formula & case & theory & remark & result \\
\hline
InGaZnO$_4$ with an amorphous structure & In atom (with a share of the trapped electrons; neighbours O at 2.07, 2.19, 2.37, 2.37 and 2.46 Å; nearest metal Zn at 2.71 Å; 2.0 Å from the defect) at an O vacancy (charge 0; the missing O was bonded to 1 In and 3 Zn; nearest metals Zn at 1.7 Å, Zn at 1.9 Å, In at 2.0 Å, Zn at 2.5 Å and Ga at 3.5 Å) & r2SCAN & not checked against measurements; a learned potential made the glass; it may ionize in a larger cell; with the core hole its sign may differ & initial-state In 1s binding-energy shift (relative to its element's mean in the defect-free film) -0.05 eV; initial-state In 1s binding-energy shift (relative to the same atom without the defect) 0.46 eV \\
methylated amorphous SiO$_2$ with 2.8 × 10¹⁴ Si-CH$_3$/cm² and 1.4 × 10¹⁴ OH/cm² (SiOCH model) & reaction O-H* + Ru(C6H6)(chd) → O-Ru(C6H6)(chd·H)* (Ru(C6H6)(chd) = (benzene)(1,3-cyclohexadiene)ruthenium) at a full inhibitor layer of bis(dimethylamino)dimethylsilane (bound by SiMe2(NMe2)2 + H* → SiC4H12N* + C2H7N; 0.7 per nm²), 1.45 nm² supercell, gas pressure 10 Pa & transition-state theory on ωB97M-V//r2SCAN+rVV10 & not checked against measurements; a spectator ligand has slipped on or left its metal; one patch of a glass that a learned potential made; the slab may have a lower form; with estimated vibrations & log10 of the net rate per site in s⁻¹, ignoring competing reactions (150 °C) -22.8; log10 of the net rate per site in s⁻¹, ignoring competing reactions (250 °C) -18.9; log10 of the net rate per site in s⁻¹, ignoring competing reactions (350 °C) -16.3 \\